Simulation summary

According to r²SCAN+rVV10, the reaction [C2H4S2]H* + MoCl5 → [C2H4S2]MoCl4* + HCl at a full inhibitor layer of 1,2-ethanedithiol (bound by ethanedithiol + NH2* → C2H5S2* + NH3; 3.4 per nm²) on amorphous Si₃N₄, surface groups: 4.3 NH₂/nm² + 4.3 NH/nm² (simulation cell cross-section 1.16 nm²) (remark: one patch of a glass that a learned potential made; the reference layer relaxed to a lower form; the slab has a lower form) has a Bader charge of the reacting S atom at the transition state of -0.25 e, a Bader charge of the reacting H atom at the transition state of 0.34 e, a Bader charge of the reacting Mo atom at the transition state of 2.00 e and a Bader charge of the reacting Cl atom at the transition state of -0.46 e.

According to r²SCAN+rVV10, the reaction OctSH → C8H17S* + H* (by S-H scission, on the surface's metal atoms; OctSH = 1-octanethiol) on bare TiN(100) (1.78 nm² cell) (remark: a structure isn't fully relaxed; crowded by its periodic images) has a Bader charge of the reacting S atom at the transition state of -0.34 e and a Bader charge of the reacting H atom at the transition state of -0.20 e.

According to r²SCAN+rVV10, the reaction [S]* + Mo(CO)6 → [S]Mo(CO)5* + CO at a full inhibitor layer of benzenethiol (bound by PhSH → C6H5* + S* + ½ H2; 2.0 per nm²) on Mo (110), bare (simulation cell cross-section 1.54 nm²) (remark: an unconfirmed saddle) has a Bader charge of the reacting S atom at the transition state of -0.86 e, a Bader charge of the reacting Mo atom at the transition state of 1.39 e and a Bader charge of the reacting C atom at the transition state of 0.04 e.

According to r²SCAN+rVV10, the reaction MeSH → SMe* + H* (by S-H scission; MeSH = methanethiol) on Cu (111), bare (simulation cell cross-section 0.88 nm²) has a Bader charge of the reacting S atom at the transition state of -0.24 e and a Bader charge of the reacting H atom at the transition state of -0.03 e.

At the r²SCAN+rVV10 level, the reaction PhSH → SPh* + H* (by S-H scission; PhSH = benzenethiol) on bare Ru(0001) (1.01 nm² cell) (remark: the saddle may be that of another motion) shows a Bader charge of the reacting S atom at the transition state of 0.04 e and a Bader charge of the reacting H atom at the transition state of 0.01 e.

At the r²SCAN+rVV10 level, the reaction [C4H9S]* + Hf(MeCp)2Me(OMe) → Me* + [C4H9S]Hf(MeCp)2(OMe) (Hf(MeCp)2Me(OMe) = methoxo(methyl)bis(methylcyclopentadienyl)hafnium) at a full inhibitor layer of butanethiol (bound by BuSH + OH* → C4H9S* + H2O; 3.3 per nm²), less one molecule per cell, on amorphous HfO2 with 6.7 OH per nm² (1.19 nm² cell) (remark: one patch of a glass that a learned potential made) shows a Bader charge of the reacting S atom at the transition state of -0.67 e and a Bader charge of the reacting C atom at the transition state of -0.54 e.

At the r²SCAN+rVV10 level, the reaction [C4H9S]* + Ru(tmm)(CO)3 → [C4H9S]Ru(tmm)(CO)2* + CO (Ru(tmm)(CO)3 = tricarbonyl(trimethylenemethane)ruthenium) at a full inhibitor layer of butanethiol (bound by BuSH + OH* → C4H9S* + H2O; 3.0 per nm²) on hydroxylated monoclinic ZrO2(-111), with 4.5 bridging OH per nm² (1.33 nm² cell) (remark: an unconfirmed saddle) shows a Bader charge of the reacting S atom at the transition state of -0.48 e, a Bader charge of the reacting Ru atom at the transition state of 0.88 e and a Bader charge of the reacting C atom at the transition state of 1.07 e.

At the r²SCAN+rVV10 level, the reaction OctSH → C8H17S* + H* (OctSH = 1-octanethiol) on bare W(110) (1.48 nm² cell) (remark: crowded by its periodic images) shows a Bader charge of the reacting S atom at the transition state of -0.39 e and a Bader charge of the reacting H atom at the transition state of -0.06 e.